Computed values

La<sub>2</sub>Ni<sub>4</sub>AlSi (space group P-3m1) | DFT (r2SCAN) | Fermi-level density of states: 0.74 per eV per atom